Computed values

missing Si atom near the interface of SiO2 on the polar faces of 4H-SiC, 0.7 Å into the 4H-SiC from its (0001) silicon-face interface with SiO2 (interface 1); HSE06 (remark: one site in one model; a metastable level; the defect moves or rebonds away from this site; includes a wider rearrangement of the stack; its rebonding leaves an atom further out short of a bond; a broken-symmetry spin state; this method missed its lab check); (0/-1) charge transition level above the VBM of 4H-SiC 2.51 eV
Si dangling bond (backed by three C) with added SH near the interface of Al2O3 on 4H-SiC(0001), 0.9 Å into the 4H-SiC from its (0001) silicon-face interface with Al2O3 (interface 1); TASK (remark: one site in one model; a lower structure may be missing; the passivant also bonds to other atoms; the passivant doesn't stay bonded at the defect; the defect moves or rebonds away from this site; a nearby site is lower; a lower state of another sort isn't counted; its depth differs with its charge; the same calculation in HSE06 missed its lab check); (+2/0) charge transition level above the VBM of 4H-SiC 0.09 eV